First-principles data

1. Mg3Tl4Al2 in C2/m: WC calculated bandgap 0.00 eV
2. ZrO2, thin film exposing the (001) face, ~8 Å thick, outermost O replaced by S: PBE0@PBE calculated bandgap 3.40 eV
3. Ba4Si5Ge3 in #146: sX-LDA (remark: doubtful: the gap is so narrow that the bands may be crossed or inverted) calculated bandgap 0.13 eV
4. NiAu2 in #12: HISS calculated bandgap 0.00 eV
5. In2Po5 in #12, 2D slab, 1-layer-thick film: LDA calculated bandgap 0.66 eV
6. Ag3Sn, (0001) film, about 7 Å thick: GGA-PBEsol calculated bandgap 0.00 eV
7. SrLaIr2Ga2 in #164, (11-20) surface, 6.4-Å-thick slab: HSEsol calculated bandgap 0.00 eV
8. ZrNb2CN2 in #164: optB88-vdW calculated bandgap 0.00 eV
9. Nb3MoCN2 in #71, (1 0 0) surface, 6.5-Å-thick slab: HISS calculated bandgap 0.00 eV
10. MoPt5Cu4 in #123, (1 1 0) surface, 7.8-Å-thick slab: r²SCAN calculated bandgap 0.00 eV
11. PtSbAs in #14: LDA calculated bandgap 0.00 eV
12. SrLaAsS in #160: GW (G0W0@PBEsol) calculated bandgap 1.05 eV